DFT results

Crystal & Symmetry & Functional & Result \\
\hline
PdY$_6$Se$_3$S$_2$ & C2/m & DFT (r2SCAN) & single-crystal elastic constant C11 162 GPa; single-crystal elastic constant C12 31.0 GPa; single-crystal elastic constant C13 40.5 GPa; single-crystal elastic constant C22 139 GPa; single-crystal elastic constant C23 78.3 GPa; single-crystal elastic constant C33 125 GPa \\
SrCu2In2 & C2/m & DFT (r2SCAN) & single-crystal elastic constant C11 70.4 GPa; single-crystal elastic constant C12 35.4 GPa; single-crystal elastic constant C13 37.2 GPa; single-crystal elastic constant C22 78.4 GPa; single-crystal elastic constant C23 39.3 GPa; single-crystal elastic constant C33 105 GPa \\
Sr2PtZn3Al4 & P-4m2 & DFT (r2SCAN) & single-crystal elastic constant C11 123 GPa; single-crystal elastic constant C12 21.4 GPa; single-crystal elastic constant C13 50.6 GPa; single-crystal elastic constant C33 107 GPa; single-crystal elastic constant C66 31.5 GPa \\
ScTiCuZn & F-43m & DFT (r2SCAN) & single-crystal elastic constant C11 129 GPa; single-crystal elastic constant C12 89.6 GPa; single-crystal elastic constant C44 64.9 GPa \\
NdMg2 & Fd-3m & DFT (r2SCAN) & single-crystal elastic constant C11 59.3 GPa; single-crystal elastic constant C12 31.1 GPa; single-crystal elastic constant C44 27.5 GPa \\
Co3Ir7 & C2/m & DFT (r2SCAN) & single-crystal elastic constant C11 535 GPa; single-crystal elastic constant C12 221 GPa; single-crystal elastic constant C13 149 GPa; single-crystal elastic constant C22 476 GPa; single-crystal elastic constant C23 217 GPa; single-crystal elastic constant C33 550 GPa \\
zirconium gallium phosphide (Zr$_6$GaP$_2$) & P$\bar{6}$2m & DFT (r2SCAN) & single-crystal elastic constant C11 237 GPa; single-crystal elastic constant C12 94.1 GPa; single-crystal elastic constant C13 86.8 GPa; single-crystal elastic constant C33 200 GPa; single-crystal elastic constant C44 86.3 GPa \\
Sc$_2$Zr intermetallic & C2/c & DFT (r2SCAN) & single-crystal elastic constant C11 123 GPa; single-crystal elastic constant C12 46.2 GPa; single-crystal elastic constant C13 34.9 GPa; single-crystal elastic constant C22 120 GPa; single-crystal elastic constant C23 39.1 GPa; single-crystal elastic constant C33 114 GPa \\
CaCu$_2$Zn intermetallic & P6$_3$/mmc & DFT (r2SCAN) & single-crystal elastic constant C11 136 GPa; single-crystal elastic constant C12 66.7 GPa; single-crystal elastic constant C13 21.3 GPa; single-crystal elastic constant C33 77.4 GPa; single-crystal elastic constant C44 15.8 GPa \\
C$_7$H$_4$BClF$_3$KO & P2$_1$/c & r2SCAN+rVV10 & single-crystal elastic constant C11 29.3 GPa; single-crystal elastic constant C12 13.1 GPa; single-crystal elastic constant C13 4.8 GPa; single-crystal elastic constant C22 32.2 GPa; single-crystal elastic constant C23 5.5 GPa; single-crystal elastic constant C33 30.9 GPa \\
ScRu3Ga2 & Cmmm & DFT (r2SCAN) & single-crystal elastic constant C11 294 GPa; single-crystal elastic constant C12 125 GPa; single-crystal elastic constant C13 127 GPa; single-crystal elastic constant C22 315 GPa; single-crystal elastic constant C23 147 GPa; single-crystal elastic constant C33 284 GPa \\
LaLuO3 & R-3 & DFT (r2SCAN) & single-crystal elastic constant C11 235 GPa; single-crystal elastic constant C12 127 GPa; single-crystal elastic constant C13 88.5 GPa; single-crystal elastic constant C33 152 GPa; single-crystal elastic constant C44 49.2 GPa; single-crystal elastic constant C14 7.0 GPa \\